First-principles data

* MgZnSe2 in P-4m2, Y on Zn's site, an ordered alloy: HSE06 (remark: this method missed its lab check) highest stable charge 1 e, lowest stable charge 0.00 e
* diamond cubic silicon, pair made of Sb at a substitutional site and Se at a substitutional site, charge 0, spin 1/2, about C3v symmetry, nucleus: Si with 4 Si at 2.34 to 2.36 Å, 5.79 Å from the atom with the most spin, mean of 3 alike: HSE06 (remark: probably depends on the cell's size; the isotropic part lacks core polarization) principal ²⁹Si hyperfine value (smallest in size) -19.7 MHz, principal ²⁹Si hyperfine value (middle in size) -19.8 MHz, principal ²⁹Si hyperfine value (largest in size) -21.1 MHz